Q: What does DFT (r2SCAN) give for an O atom (bonded to 3 In and 1 Ga at 2.14 to 2.22 Å) in amorphous phase of InGaZnO4 (270 K/ps quench) (defect-free, quenched sample 5) (remark: such values missed their lab check; a learned potential made the glass; the sign means little, as η is near 1)?
A: The ¹⁷O quadrupole coupling constant (C_Q) is 1.31 MHz and the η_Q is 1.